Within G0W0@ωB97X-D3(BJ)//ωB97X-D3(BJ), gaseous Ge(CH2SiMe3)Cl3 (name: trichloro(trimethylsilylmethyl)germane) is found to have a negative of the energy of occupied level 1 relative to vacuum, counted from the highest, degenerate levels grouped of 10.9 eV, a negative of the energy of occupied level 2 relative to vacuum, counted from the highest, degenerate levels grouped of 11.3 eV, a negative of the energy of occupied level 3 relative to vacuum, counted from the highest, degenerate levels grouped of 11.7 eV, a negative of the energy of occupied level 4 relative to vacuum, counted from the highest, degenerate levels grouped of 12.1 eV, a negative of the energy of occupied level 5 relative to vacuum, counted from the highest, degenerate levels grouped of 12.3 eV and a negative of the energy of occupied level 6 relative to vacuum, counted from the highest, degenerate levels grouped of 13.6 eV. Ti on Zr's site in monoclinic ZrO2 (P21/c) (charge -1, spin 1/2, about C1 symmetry, nucleus: Zr with 7 O at 2.08 to 2.27 Å, 3.45 Å from the atom with the most spin) was studied in DD-PBE0 on HSE06 geometries (remark: hardly checked against measurements for such a metal; the isotropic part is numerically unsure by about 3 MHz; the isotropic part lacks core polarization), where its a_iso(⁹¹Zr) equals -2.98 MHz.